Crystal, Space group, System, Theory, Remark, Result
CH2C(CH2)NH2* on Cu(111), -, -, rev-vdW-DF2, this method missed its lab check, "formation energy E_f with respect to gaseous CH4, NH3 and H2 2.97 eV"
"adsorption complex of cyclo[CH(SiCl)CHCHCHCH] on the (011) plane of MnP-type RhSi terminated by Si atoms (b the shortest axis, c the longest)", -, -, rev-vdW-DF2, this method missed its lab check, "formation energy ΔE_f with respect to gaseous HCl, SiH4, CH4 and H2 2.91 eV"
an adlayer of NH3 on Hf/N-terminated HfN(100), -, 1.03 nm² cell, rev-vdW-DF2, the program warned about an electronic state, "surface work function at 9.7 adsorbates/nm² 2.68 eV; adsorbate Bader charge, averaged over the adlayer, at 9.7 adsorbates/nm² -0.16 e"
"dehydrated a-SiO2 surface carrying free OH groups (1.4 per nm²) alongside strained, exposed Si atoms", -, "surface Si atom (bonded to 4 O and H; 1.5 Å below the adsorbate-free surface's top heavy atom) beside intact adsorbed SiHMe3, surface concentration Γ = 0.69 nm⁻²", r²SCAN+rVV10, "one small patch, and a learned potential made the glass; the surface is metastable, as it has a lower form; at best metastable, as a reacted form is lower", length of the shortest silicon–oxygen bond 1.68 angstrom; longest Si–O bond length 1.72 angstrom; interatomic distance between bonded Si and H atoms 1.70 angstrom
wurtzite Al0.67Sc0.33N in which Zn replaces 2.08% of the cations and O replaces 2.08% of the anions, -, "unstressed, disorder represented by a single Al31Sc16ZnN47O quasirandom cell", hybrid DFT (HSE06), the same calculation in r2SCAN+rVV10 missed its lab check, piezoelectric coupling coefficient k_t^2 24.9 %
Mo(110) (clean surface), -, "bis(cyclopentadienyl)dihydridomolybdenum adsorbed on a full inhibitor layer of bis(dimethylamino)dimethylsilane (bound by SiMe2(NMe2)2 → SiC6H17N2* + ½ H2; 2.0 per nm²), surface cell area 1.54 nm², p = 10 Pa", transition-state theory on rev-vdW-DF2//r²SCAN+rVV10, not checked against measurements; with estimated vibrations, "log10 θ_eq of the intact molecule at 250 °C, neglecting reactions -7.9"
monoclinic HfO2, -, "boron substituting for hafnium, charge 0, spin 1/2, about C1 symmetry, nucleus: Hf with 7 O at 2.03 to 2.20 Å, 2.18 Å from the atom with the most spin", DD-PBE0 on HSE06 geometries, -, atomic spin population (Voronoi partitioning) -0.013 electrons
Cl in place of one Ti atom in the top plane of the Si/Ti-terminated C54-TiSi2(131) surface, -, "unit cell with a < b < c, Cl leaves the site during geometry optimization", r²SCAN+rVV10 on rescaled rev-vdW-DF2 geometries, "the same calculation in rev-vdW-DF2 missed its lab check on pure metals; metastable, as the impurity lies lower away from the site", "Cl-for-Ti substitutional energy with μ(Cl) = E(HCl, gas) − ½E(H2, gas) and μ(Ti) = E(solid Ti) per atom 0.64 eV"
orthorhombic Sn5Sr3, "Cmcm, #63", "r²SCAN geometry, b < a < c setting", PBEsol + Boltzmann transport with a constant mean free path, the same calculation in r2SCAN missed its lab check, "ordinary Hall coefficient for B ∥ a and ω_cτ ≪ 1 at 295 K (R_H < 0 for electrons) 2.90 ×10⁻¹⁰ m³/C; ordinary R_H (B ∥ b, B → 0, 295 K) 0.213 ×10⁻¹⁰ m³/C; 295 K low-field ordinary Hall coefficient (B along c, electrons negative, holes positive) -0.919 ×10⁻¹⁰ m³/C; direction-averaged ordinary low-field Hall coefficient R_H at 295 K (negative for electrons) 0.733 ×10⁻¹⁰ m³/C"
hexagonal Pd2Si, "P-62m, #189", -, DFT (r2SCAN), "not checked against measurements; the crystal distorts easily, so it may depend on the cell; may depend on the cell's size", formation energy of an Si Frenkel pair (isolated vacancy and interstitial) 2.09 eV
amorphous Al2O3 surface with an OH density of 7.2 nm⁻², -, "MoO2Cl2 adsorbed on a full inhibitor layer of butyltrihydroxysilane (bound by Si(nBu)(OH)3 + OH* → SiC4H11O3* + H2O; 3.6 per nm²), less one molecule per cell,, 1.11 nm² surface unit cell", r²SCAN+rVV10, not checked against measurements; one patch of a glass that a learned potential made; the reference layer relaxed to a lower form; the slab has a lower form, ΔE_ads for the molecularly adsorbed state (negative = stable) -0.95 eV
the reaction CH3CH2CH3* → CH3CH2CH2* + H* on Al-terminated θ-CuAl2(001), -, -, r²SCAN+rVV10//rev-vdW-DF2, not checked against measurements, reaction energy for separately adsorbed reactants and products 0.36 eV
Al2MgO4 spinel, "Fd-3m, #227", carbon substituting for magnesium, r²SCAN with HSE06 band edges, a further charge may be stable, most positive thermodynamically stable charge state 2 e; lower end of the stable charge-state range -2 e
clean (-111)-oriented monoclinic ZrO2 surface, -, "F atom (in F3Si; bonded to Si; one of 2 alike) of reacted SiF4 (split into F3Si (on O and Zr) and F (on Zr)), surface concentration Γ = 0.75 nm⁻²", HSE06 ΔSCF on r²SCAN+rVV10 geometries, "its lab check passed, but had no case like this; other products may be lower", fluorine 1s ionisation energy referred to the adsorbate-free surface's vacuum level after calibration against a single measured line 692.55 eV
glassy InGaZnO4, -, "O atom (bonded to 4 Zn; 2.56 Å from the defect) at an O vacancy (charge +2; the missing O was bonded to 1 In, 1 Ga and 2 Zn; nearest metals Zn at 1.9 Å, Ga at 2.1 Å, Zn at 2.5 Å, In at 3.0 Å and Ga at 3.1 Å)", LAK on r²SCAN geometries, "such values missed their lab check; a learned potential made the glass; the sign means little, as η is near 1", ¹⁷O quadrupole coupling constant (C_Q) 2.02 MHz
4H-SiC, -, "native carbon interstitial, 4H polytype, charge +2, Cs symmetry, local vibrational mode: the 2nd highest of 2, an asymmetric Si-C-Si stretch, in a phonon gap", DFT (r2SCAN), "its lab check passed, but had no case like this", Δω_harm (¹²C→¹³C at defect C) -12.7 cm^-1
cubic GaP, -, "hydrogen substituting for phosphorus, charge state 0, off-center H resembling a vacancy-interstitial pair, defect density 1e20 cm⁻³", r²SCAN + T-matrix and Boltzmann transport, this method missed its lab check, suppression of the phonon thermal conductivity at 300 K 69 %; additional thermal resistivity at 300 K 21 m K/kW
isolated neutral Bi–Bi diatomic system, -, "state: lowest found, energy reference: free atoms", scalar-relativistic MP2, not checked against measurements, interaction potential at an internuclear distance of 0.9 Å 740.8 eV; interaction potential at an internuclear distance of 1 Å 468.9 eV; interaction potential at an internuclear distance of 1.1 Å 300.1 eV
rutile SnO2, -, "oxygen vacancy defect next to antimony substituting for tin, q = +1", DFT (r2SCAN), such values missed their lab check, "O 1s initial-state CLS (binding-energy scale, perfect-crystal reference) of one atom at a distance of 2.2 Å from the defect centre 0.54 eV; average change in oxygen 1s binding energy from its perfect-crystal value for 2 atoms 2.4 Å from the defect center (initial-state approximation) 0.35 eV; O 1s initial-state CLS (binding-energy scale, perfect-crystal reference) of one atom at a distance of 2.5 Å from the defect centre 0.41 eV; O 1s binding energy shift from the defect-free crystal in the initial-state approximation, for one atom 3.0 Å from the defect centre (lower value of 2 site types at this distance) 0.50 eV; oxygen 1s initial-state chemical shift in binding energy, referenced to the perfect lattice and averaged over the 2 atoms in the higher-valued of 2 distinct sets lying 3.0 Å from the centre of the defect 0.60 eV; average change in oxygen 1s binding energy from its perfect-crystal value for 2 atoms 3.2 Å from the defect center (initial-state approximation) 0.54 eV"
amorphous indium zinc oxide with an atomic In:Zn ratio of 1:5, -, "Zn atom (bonded to 5 O; 3.58 Å from the defect) at an O vacancy (charge 0; the missing O was bonded to 3 In and 2 Zn; nearest metals In at 1.5 Å, Zn at 2.2 Å, Zn at 2.3 Å, In at 2.6 Å and In at 2.6 Å)", DFT (r2SCAN), such values missed their lab check; a learned potential made the glass, ⁶⁷Zn C_Q 15.0 MHz; electric field gradient asymmetry parameter 0.85
gas-phase reaction SiH3OCH(CH3)2 → CH3C(CH3)O + SiH4, -, -, RPBE//PBE0-D3(BJ), not checked against measurements, ΔH_r(T = 298 K) 84.0 kJ/mol
C at the hcp Ru Σ7(0001) twist boundary, -, 0.75 at/nm² of solute, RPBE, the same calculation in r2SCAN missed its lab check, "segregation energy at the most stable site, relative to the most stable site in bulk Ru (negative = bound) -1.21 eV"
amorphous MoO3 with 4.1 OH per nm² (a model of molybdenum's native oxide), -, "reaction O-H* + Ru(tmm)(CO)3 → O-Ru(CO)3(tmm·H)* (Ru(tmm)(CO)3 = tricarbonyl(trimethylenemethane)ruthenium) at a full inhibitor layer of 3-hexyne (bound by hexyne + H* → C6H11*; 2.7 per nm²), 1.46 nm² cell", r²SCAN+rVV10, "not checked against measurements; a structure isn't fully relaxed; from a constrained structure, not a true saddle; one patch of a glass that a learned potential made", "transition-state level, with the zero of energy at the separated reactants 1.44 eV; reaction barrier from the adsorbed state 1.98 eV; ΔE_TS, inhibited minus uninhibited surface, each at its best site 1.39 eV"
β-Si3N4(0001) with 6.0 NH2 and 6.0 NH per nm², -, "reaction N-AlMe2* + NH3 → N-AlMe(NH2)* + CH4 (co-reactant's ligand exchange; following N-H* + AlMe3 → N-AlMe2* + CH4; the grafted Al is bonded to one N and two NH2 of the surface), 1.50 nm² cell", transition-state theory on RPBE//r²SCAN+rVV10, r2SCAN+rVV10 missed its lab check on barriers, "log10 of the number of barrier crossings per second per free site from the gas at 1 Torr, 100 °C -21.2; log10 of the number of barrier crossings per second per free site from the gas at 1 Torr, 200 °C -16.3; log10 of the number of barrier crossings per second per free site from the gas at 1 Torr, 300 °C -13.0; log10 of the number of barrier crossings per second per free site from the gas at 1 Torr, 400 °C -10.7"